Calculated properties

LDA gives rhombohedral ZrTa [R-3m] a volume of 19 Å³/atom.
LDA gives rhombohedral Zn3InAlO6 [R3m] (-1% biaxial strain in the (0001) plane) a volume of 11 Å³/atom.
PBE predicts that anti-CdI2-type Ag2O has an a of 3.199 angstrom, a lattice parameter c of 4.988 angstrom, a ρ of 8.706 g/cc, a mean nearest-neighbour (NN) spacing of 2.342 angstrom, a shortest Ag nearest-neighbour distance of 2.342 angstrom and a distance from Ag to its farthest first-shell neighbor of 2.342 angstrom. In the lab, it shows a = 3.072, c = 4.941 Å (CdI2 type, phase obtained at high temperature and pressure). In the lab, Ag2O (cubic, Pn-3m) shows a density of 7.14 g/cm³ (289.65 K).
r²SCAN predicts that monoclinic ordered Sn0.5Ge1.5SiN4 [Pm] (+1.2% biaxial strain in the (001) plane) has an a of 8.032 angstrom, a b lattice parameter of 3.114 angstrom, a lattice parameter c of 8.041 angstrom, a ρ of 4.801 g/cc, a mean nearest-neighbour (NN) spacing of 1.799 angstrom and a shortest Sn nearest-neighbour distance of 1.945 angstrom.
PBE predicts that rhombohedral HfTaV4 [R-3m] (-4.5% biaxial strain in the (11-20) plane, other dimensions held) has a total energy per atom referenced to zero strain of 76.14 meV atom⁻¹ and a mean in-plane stress σ∥ (positive = tensile) of -19.16 GPa.
vdW-DF-cx gives rhombohedral Sc3GaO6 [R32] (R32 order with 50% unlike pairs) (remark: doubtful: it includes the strain energy of another functional's geometry) a formation enthalpy of -3.3 eV per atom.
PBE predicts that monoclinic ordered Sn0.75Ge0.25O2 [P2] (+2% uniaxial strain along [010], other dimensions held) (remark: doubtful) has a direction-averaged hole mass mh (harmonic mean) of 0.624 mₑ.
PBE+D3(BJ) predicts that Li2O [Pn-3m] has a theoretical smallest valence-to-conduction band gap at the same k-point of 3.293 eV.